Calculated properties

Q: What does G₀W₀@r2SCAN give for SrAlSiN3 (P21)?
A: The calculated difference between the direct and fundamental G0W0 band gaps without excitonic effects is 0.07 eV.

Q: What does r²SCAN give for orthorhombic Ga3Cu5Sc2 (Cmc2_1)?
A: The shear elastic modulus is 42 GPa and the Young's modulus E is 113 GPa.

Task: estimate the r2SCAN+rVV10 result for cubic Th3Sb2As2 (I2_13).
Answer: enthalpy of formation -1.29 eV atom⁻¹

Task: estimate the r²SCAN result for the (0001) surface of LiScS2 (R-3m).
Answer: ionisation energy 4.41 eV

Q: What does r2SCAN+rVV10 give for tetragonal SrLi2SiS4 (I-42m)?
A: The enthalpy of formation is -1.59 eV atom⁻¹.

Q: What does r²SCAN give for monoclinic LaCaN4 (C2)?
A: The r2SCAN square-wire resistivity ρ (w = 8 nm, T = 300 K, any SOC correction included) is 31.3 μΩ cm, the r2SCAN Drude scattering time τ of electrons at 300 K, including any SOC correction is 8.8 fs, the electrical resistivity due to phonon scattering at 77 K in the Ziman approximation, using r2SCAN with any correction for spin-orbit interaction is 2.61 μΩ cm, the unscreened free-carrier plasma energy (r2SCAN meta-GGA, any SOC correction included) is 4.86 eV, the relative increase in electron-phonon resistivity with temperature at 300 K in r²SCAN (spin-orbit correction included, if any) is 0.404 % per K and the r2SCAN electrical resistivity anisotropy ratio (max/min, including any SOC correction) is 3.72.

Q: What does optB86b-vdW give for hexagonal MoNbSe4 (P-6m2)?
A: The calculated density is 6.65 g cm⁻³, the energy above the convex hull of competing phases is 14 meV atom⁻¹ and the N(EF) is 0.48 per eV per atom.

Q: What does r2SCAN+U give for triclinic NiV2O10S2 (P-1)?
A: The calculated density is 3.64 g cm⁻³ and the energy above the convex hull of competing phases is 154 meV atom⁻¹.

Q: What does r2SCAN+rVV10 give for tetragonal SnAl2MgAs4 (I-42m)?
A: The shear elastic modulus is 33 GPa and the Young's modulus E is 84 GPa.

Q: What does r2SCAN, with independent particles give for orthorhombic ErSi (Cmcm)?
A: The imaginary refractive index k of the film at 365 nm is 2.48 and the film refractive index at 365 nm is 2.91.

Q: What does r2SCAN+rVV10 give for hexagonal HgPdSm (P-62m)?
A: The shear elastic modulus is 28 GPa and the Young's modulus E is 78 GPa.

Task: estimate the HSE result for InAlTe3 (Cc).
Answer: net magnetic moment μ 0.00 μB/atom